Computed values

WMoS$_2$Te$_2$ (Cm) (biaxial ε$_∥$ = +0.75%, (100) plane) was studied in r2SCAN+D3(BJ), where its length of lattice vector a equals 13.93 Å, its b lattice parameter equals 3.386 Å, its lattice constant c equals 5.820 Å, its mass density equals 7.399 g cm⁻³, its mean nearest-neighbour distance equals 2.505 Å and its minimum distance from W to its nearest neighbors equals 2.389 Å.
the lithium iron nickel oxide Li$_4$Fe$_3$NiO$_8$ (R$\bar{3}$m) was studied in PBE+U, where its length of lattice vector a equals 5.914 Å and its lattice constant c equals 14.63 Å.
Within PBE+U, the rhenium manganese oxide Re$_2$Mn$_4$O$_9$ (P$\bar{3}$c1) is found to have a length of lattice vector a of 5.410 Å and a lattice constant c of 13.88 Å.
Within PBE, TiSiO4 (C2) is found to have a length of lattice vector a of 5.644 Å, a b lattice parameter of 9.775 Å, a lattice constant c of 9.165 Å, a mass density of 1.839 g cm⁻³, a mean nearest-neighbour distance of 1.680 Å and a conventional unit cell angle β of 90.01 °.
Within PBEsol, Zn$_3$BN$_3$ (P4/mmm) is found to have a length of lattice vector a of 3.022 Å, a lattice constant c of 7.884 Å, a mass density of 5.742 g cm⁻³ and a mean nearest-neighbour distance of 1.744 Å.
Zr$_3$Se$_2$S$_4$ (P$\bar{1}$) (biaxial ε$_∥$ = +1%, (001) plane) was studied in r2SCAN+D3(BJ), where its length of lattice vector a equals 6.484 Å, its b lattice parameter equals 6.484 Å, its lattice constant c equals 7.007 Å, its mass density equals 4.282 g cm⁻³, its mean nearest-neighbour distance equals 2.595 Å and its minimum distance from Se to its nearest neighbors equals 2.696 Å.
Within PBEsol, the scandium lead niobium oxide ScPb$_2$NbO$_6$ (Pmm2) is found to have a length of lattice vector a of 4.002 Å, a b lattice parameter of 8.059 Å, a lattice constant c of 4.232 Å, a mass density of 7.886 g cm⁻³, a mean nearest-neighbour distance of 2.038 Å and a minimum distance from O to its nearest neighbors of 1.825 Å.
rutile zinc difluoride (P4$_2$/mnm) (under uniaxial strain of +1.5% in the [001] direction) was studied in PBE, where its length of lattice vector a equals 4.764 Å, its lattice constant c equals 3.227 Å, its mass density equals 4.688 g cm⁻³, its mean nearest-neighbour distance equals 2.050 Å, its minimum distance from F to its nearest neighbors equals 2.050 Å and its distance from F to its farthest first-shell neighbor equals 2.084 Å. Experimentally, unstrained ZnF2 (rutile, P42/mnm) has a = 4.72, c = 3.14 Å. Experimentally, unstrained ZnF2 (tetragonal, P42/mnm) has a density of 4.84 g/cm³.